First-principles data

At the r2SCAN level, interstitial molecular O$_{2}$ in low-density amorphous InGaZnO$_{4}$ (ρ = 5.24 g/cm³) (void-adjacent site where it sits as triplet O$_{2}$ in charge state 0, neither O bonded to a metal, E$_{F}$ at the CBM, relative to O$_{2}$ gas) (remark: a learned potential made the glass; not checked against measurements, and a related check on crystals missed; without dispersion; one site in one model; in a larger cell the conduction band may take its electrons; includes a lasting rearrangement of the glass) shows a formation energy of the defect in the -2 charge state of -0.19 eV.
At the ωB97M-V/SMD//B3LYP-D4 level, the hydrolysis of the Si-Si bond in Si(OH)F$_{2}$-SiH$_{3}$ (a cluster model of silicon) in aqueous solution (pure water, 3 explicit water molecules added, associative alternative to the lowest pathway identified) (remark: this method missed its lab check) shows a Gibbs free energy barrier at 25 °C (largest rise from the reactants or any preceding minimum) of 96.0 kJ/mol.
At the PBEsol level, Zr-Si divacancy in ZrSi2 [Cmcm] (remark: not checked against measurements) shows an association energy (positive if bound) for Si vacancy and Zr vacancy of -0.24 eV.
At the transition-state theory on r2SCAN+rVV10 level, one triplet O2 molecule in organosilicate glass (SiCOH) with CH2 as a quarter of its bridges (modelled as Si32C16O48H32) (at one cell's bottleneck, in a ring of 7 Si and 7 O atoms, centred 2.43 Å from the nearest atom of the undisturbed glass, closest contact O to O 2.67 Å) (remark: not checked against measurements; the glass is a bond-switching model; the search can miss sites where the gas takes an electron or reacts; uncertain by an order of magnitude or more; a real film may be far more permeable) shows a log₁₀ gas permeability in mol·m/(m²·s·Pa), that cell, dilute limit, 25 °C of -19.4, a log₁₀ gas permeability in mol·m/(m²·s·Pa), that cell, dilute limit, 200 °C of -17.8 and a log₁₀ gas permeability in mol·m/(m²·s·Pa), that cell, dilute limit, 400 °C of -17.0.
According to r2SCAN+rVV10, ZrO$_{2}$ with the monoclinic P21/c structure and 6.25% cationic substitution by Ti (epitaxially strained to the (111) plane of the polar phase at +1% biaxial strain, in its own lowest-energy orientation, single Zr$_{30}$Ti$_{2}$O$_{64}$ SQS) has a volume per cation site of 33.18 Å³ and an average biaxial film stress σ$_{f}$ (compressive negative) of -4.5 GPa.
At the scalar-relativistic Hartree-Fock level, a free pair of neutral antimony and barium atoms (lowest-energy state found, zero impact parameter, as a function of c.m. collision energy) (remark: not checked against measurements) shows a distance of closest approach at 3 eV of 2.352 angstrom, a distance of closest approach at 10 eV of 2.017 angstrom, a distance of closest approach at 30 eV of 1.686 angstrom, a distance of closest approach at 100 eV of 1.329 angstrom, a distance of closest approach at 300 eV of 1.028 angstrom and a distance of closest approach at 1000 eV of 0.751 angstrom.
At the DD-r2SCAN level, a Re interstitial defect in Si (lowest formation energy configuration for each q) shows a diagonal component of the isotropic elastic dipole tensor, P$_{11}$ = P$_{22}$ = P$_{33}$ (charge state -1, E$_{F}$ at VBM, positive for lattice expansion) of -1.0 eV.
At the r2SCAN level, a Zn atom (bonded to 4 O; 3.44 Å from the defect) at an O vacancy holding one H (charge -1; as H on metal; the missing O was bonded to 4 Zn; nearest metals Zn at 1.8 Å, Zn at 1.9 Å, Zn at 2.2 Å, Zn at 2.8 Å and Zn at 3.4 Å) in amorphous In-Zn oxide (In:Zn = 1:5) (remark: such values missed their lab check; a learned potential made the glass; it may ionize in a larger cell; metals trap two of the electrons, and in HSE06 such forms are almost never as stable as charge +1) shows a C_Q (e²qQ/h) of ⁶⁷Zn of 22.4 MHz and an asymmetry parameter η of the electric field gradient tensor of 0.60.
At the scalar-relativistic MP2 level, a free pair of neutral lithium and nitrogen atoms (lowest state found, E(AB) − E(A) − E(B)) (remark: not checked against measurements) shows a two-body interaction energy at 0.05 Å separation of 4502.7 eV, a two-body interaction energy at 0.07 Å separation of 2905.3 eV, a two-body interaction energy at 0.1 Å separation of 1772.9 eV, a two-body interaction energy at 0.125 Å separation of 1274.7 eV, a two-body interaction energy at 0.15 Å separation of 956.2 eV and a two-body interaction energy at 0.2 Å separation of 577.7 eV.
At the transition-state theory on r2SCAN+rVV10 level, a single Ru adatom on two layers of pseudomorphic Cu on Ir(111) (remark: not checked against measurements; the adatom is metastable, as it's lower once it enters or rearranges the surface; it's partly embedded in the top layer; the added element's arrangement is assumed; the prefactor is assumed, and may be tenfold off) shows a rate per path of the adatom exchange mechanism with a surface-layer atom at 25 °C of 1.4e+09 s⁻¹, a rate per path of the adatom exchange mechanism with a surface-layer atom at 100 °C of 7.2e+09 s⁻¹, a rate per path of the adatom exchange mechanism with a surface-layer atom at 250 °C of 4.6e+10 s⁻¹ and a rate per path of the adatom exchange mechanism with a surface-layer atom at 400 °C of 1.3e+11 s⁻¹.
According to HSE06 ΔSCF on r2SCAN+rVV10 geometries, an N atom (in a molecule with no bond to the surface; bonded to H and 2 C; accepting an H bond from O) of intact adsorbed HNMe2 on α-cristobalite SiO2(101) with 4.9 single silanols per nm² (coverage 0.61 per nm²) (remark: not checked against measurements) has a core-level N 1s binding-energy shift (relative to N bonded to H and 2 C in gaseous HNMe2) of 0.37 eV.
At the RPBE level, Fe incorporated on the Ni sublattice in NiSi$_{2}$ [Fm-3m, cubic] (remark: not checked against measurements) shows an isotropic elastic dipole (positive for lattice expansion) of -4.5 eV.